* CNH* -> NH* + C* at the Si-terminated tetragonal WSi2 (112) surface: r2SCAN+rVV10//rev-vdW-DF2 (remark: not checked against measurements; the surface itself rearranges) ΔEr (each adsorbed species calculated separately) -0.29 eV
* Mo(CH2CHCH2)(a) → Mo(CH2CCH2)(a) + H(a) on the Mo(321) facet: rev-vdW-DF2 (remark: this method puts whole depositions too far uphill) ΔEr (each adsorbed species calculated separately) -0.15 eV
* clean Ru(0001), reaction Hf(NEtMe)4 → Hf(NEtMe)3* + NEtMe* (Hf(NEtMe)4 = tetrakis(ethylmethylamido)hafnium) at a full inhibitor layer of bis(dimethylamino)dimethylsilane (bound by SiMe2(NMe2)2 → SiC6H17N2* + ½ H2; 1.9 per nm²), less one molecule per cell,, A = 1.57 nm² per cell: r2SCAN+rVV10 (remark: not checked against measurements) E(adsorbed products) − E(separated reactants) -0.94 eV
* amorphous TiO2 film surface with an areal OH density of 4.1/nm², reaction O-[C3H9Si]* + MoCl5 → O-MoCl4* + [C3H9Si]Cl at a full inhibitor layer of (dimethylamino)trimethylsilane (bound by SiMe3(NMe2) + H* → SiC3H9* + C2H7N; 3.4 per nm²), less one molecule per cell,, A = 1.46 nm² per cell: rev-vdW-DF2//r2SCAN+rVV10 (remark: not checked against measurements; one patch of a glass that a learned potential made) E(adsorbed products) − E(separated reactants) -0.98 eV
* amorphous Si3N4 with surface densities of 4.3 NH2 and 4.3 NH per nm², reaction Mo(CO)6 → Mo(CO)5* + CO at a full inhibitor layer of HCOOH (bound by HCOOH + NH2* → CHO2* + NH3; 4.3 per nm²), A = 1.16 nm² per cell: HSE06-D3(BJ)//r2SCAN+rVV10 (remark: not checked against measurements; its edge-sharing tetrahedra may be unusually reactive; one patch of a glass that a learned potential made; the separated products may be too high; the slab has a lower form) ΔEr for non-interacting reactants going to non-interacting products 0.62 eV
* amorphous SiO2 film surface with an areal OH density of 4.1/nm², reaction [C2F3O2]* + Ru(EtCp)2 → EtCp* + [C2F3O2]Ru(EtCp) (Ru(EtCp)2 = bis(ethylcyclopentadienyl)ruthenium) at a full inhibitor layer of CF3COOH (bound by CF3COOH + OH* → C2O2F3* + H2O; 3.4 per nm²), less one molecule per cell,, A = 1.45 nm² per cell: HSE06-D3(BJ)//r2SCAN+rVV10 (remark: not checked against measurements; one patch of a glass that a learned potential made; the by-product is still bonded; the slab has a lower form) E(intermediate with bound byproduct) − E(separated reactants) 1.75 eV
* N(CH3)2 transfer from adsorbed Si(CH3)3(N(CH3)2) to the W(110) surface (leaving adsorbed Si(CH3)3): rev-vdW-DF2 (remark: not checked against measurements) ΔEr (each adsorbed species calculated separately) -1.14 eV
* reaction Me-amd* → CH3NC(CH3)NCH2* + H* on Ni-terminated δ-Ni2Si(100) (axes b < a < c), Me-amd: N,N'-dimethylacetamidinate: r2SCAN+rVV10//rev-vdW-DF2 (remark: not checked against measurements) ΔEr (each adsorbed species calculated separately) 0.16 eV
* surface reaction Al(N(CH3)2)(C2H5)2(ads) → Al(C2H5)2(ads) + N(CH3)2(ads) on Al3Sc(111), Al/Sc-terminated: RPBE//rev-vdW-DF2 (remark: this method puts whole depositions too far uphill) ΔEr (each adsorbed species calculated separately) 0.01 eV
* otherwise H-terminated Si(001)-(2×1) with rebonded SB steps, reaction GeH2(g) → GeH2* (addition to dangling bonds; the Ge atom bridges the two sites) at two neighbouring rebonded atoms at a step's foot (bare Si and bare Si), A = 4.73 nm² per surface cell: RPBE//r2SCAN+rVV10 (remark: not checked against measurements) energy of the product relative to the separated reactants -2.91 eV
* the reaction Co(acac)3* → Co(CH3C(O)CHC(CH2)O)(acac)2* + H* on Al/Co-terminated CoAl(110), acac: acetylacetonate: RPBE//rev-vdW-DF2 (remark: this method puts whole depositions too far uphill; close to its periodic image, so may depend on the cell's size) ΔEr (each adsorbed species calculated separately) 0.01 eV
* amorphous HfO2 film surface with an areal OH density of 6.7/nm², reaction [C6H5S]* + HfCl4 → Cl* + [C6H5S]HfCl3 at a full inhibitor layer of benzenethiol (bound by PhSH + OH* → C6H5S* + H2O; 4.2 per nm²), A = 1.19 nm² per cell: optB88-vdW//r2SCAN+rVV10 (remark: not checked against measurements; in the adsorbed product the ligand only bridges to the surface; one patch of a glass that a learned potential made; other bonds change too) E(adsorbed products) − E(separated reactants) -0.77 eV
* the reaction CH3F* → CH3* + F* on Ni/Si-terminated NiSi(111): rev-vdW-DF2 (remark: not checked against measurements) ΔEr (each adsorbed species calculated separately) -3.09 eV
* clean Ga-adatom GaN(0001)-(2×2) surface, reaction Al(CH3)3(g) → Al(CH3)2* + CH3* (dissociative adsorption; Al(CH3)2 goes to the Ga rest atom and CH3 to the Ga adatom) at an adatom and the nearest rest atom (bare Ga and bare Ga), A = 1.05 nm² per surface cell: RPBE//r2SCAN+rVV10 (remark: not checked against measurements) energy of the product relative to the separated reactants -0.84 eV
* LaF3(0001) facet, ligand transfer F* + TiCl4 → Cl* + TiFCl3, which hands Cl to a top La atom (originally bonded to 9 F), surface area of 1.33 nm² per cell: HSE06-D3(BJ)//r2SCAN+rVV10 (remark: not checked against measurements; other bonds change too) energy change of reaction, separated reactants to products after desorption -0.44 eV, reaction energy from the separated reactants to the adsorbed products, before desorption -1.78 eV, ΔE_des of the gaseous product 1.33 eV
* the reaction BHOC(CH3)(CHC(CH3)(O))* → BOC(CH3)(CHC(CH3)(O))* + H* on Rh(111): rev-vdW-DF2 (remark: not checked against measurements) ΔEr (each adsorbed species calculated separately) -0.24 eV
* the reaction CH3C(C)CH* → CH3C(C)C* + H* on Ir(111): rev-vdW-DF2 (remark: not checked against measurements) ΔEr (each adsorbed species calculated separately) 0.35 eV
* bond scission step MoNF3* → MoF3* + N* on the Mo/N-terminated (001) facet of β-Mo2N: RPBE//rev-vdW-DF2 (remark: this method puts whole depositions too far uphill) ΔEr (each adsorbed species calculated separately) 0.56 eV
* Ti(N(CH3)2)2Cl2* + AlH2* → Ti(N(CH3)2)2Cl* + AlH2Cl* on the Al-terminated Al3Ti(110) surface: optB88-vdW//rev-vdW-DF2 (remark: this method puts whole depositions too far uphill) ΔEr (each adsorbed species calculated separately) -0.15 eV
* reaction SiH4* + Cl* → SiH3* + HCl* on Co/Si-terminated CoSi(100) precovered with 8.5 Cl per nm², in-plane cell area 1.17 nm²: r2SCAN+rVV10//rev-vdW-DF2 (remark: not checked against measurements; the surface itself rearranges; the layer rearranges into a higher form than its reference, and a lower one may exist; the slab's lower magnetic state isn't used) ΔEr (each adsorbed species calculated separately) -0.39 eV
* pristine (100) surface of TiN, reaction [C6H13S]* + MoO2Cl2 → Cl* + [C6H13S]MoO2Cl at a full inhibitor layer of hexanethiol (bound by HexSH → C6H13S* + ½ H2; 5.6 per nm²), less one molecule per cell,, A = 1.78 nm² per cell: optB88-vdW//r2SCAN+rVV10 (remark: not checked against measurements) ΔEr for non-interacting reactants going to non-interacting products 0.41 eV
* the reaction SiH3N(C(CH3)(NCH3))(CH3)* → SiH2N(C(CH3)(NCH3))(CH3)* + H* on Cu(111): r2SCAN+rVV10//rev-vdW-DF2 (remark: not checked against measurements) ΔEr (each adsorbed species calculated separately) -0.60 eV
* RuH2* → RuH* + H* on the Al-terminated RuAl(100) surface: rev-vdW-DF2 (remark: this method puts whole depositions too far uphill) ΔEr (each adsorbed species calculated separately) 0.81 eV
* the reaction cyclo[CH(SiCl)CHCHCHCH]* → (Cp)* + SiCl* on Si-terminated C49-TiSi2(021) (axes a < c < b): rev-vdW-DF2 (remark: not checked against measurements) ΔEr (each adsorbed species calculated separately) -0.06 eV